Simulation summary

Nb2SnC MAX phase [P63/mmc]; PET-OMat, Reuss's bound at 300 K, on a structure that the potential relaxed and DFT didn't; incompressibility: 141 GPa; vs measured: bulk modulus = 180 GPa (MAX phase)
orthorhombic PbVO5SeF [Pbca], r2SCAN-optimized structure; DD-r2SCANH with spin-orbit coupling; theoretical minimum direct band gap: 4.88 eV
tetragonal Mo5Si3 [I4/mcm]; LAK; magnetization M: 0.0 μ_B/atom
Ba2YInTe5 [Cmc21]; DFT (LDA); formation energy per atom: -1.3 eV/atom